First-principles data

Q: What does r²SCAN on HSE06 geometries give for a defect pair of substitutional Mg on the B site and B on the N site in h-BN (at the measured lattice, charge +2, spin 1/2, about Cs symmetry, nucleus: B with 3 N at 1.44 to 1.47 Å, 2.66 Å from the atom with the most spin, mean of 2 alike)?
A: The quadrupole coupling eQVzz/h of ¹¹B is 3.76 MHz and the net spin on the atom (in its Voronoi cell) is 0.004 electrons.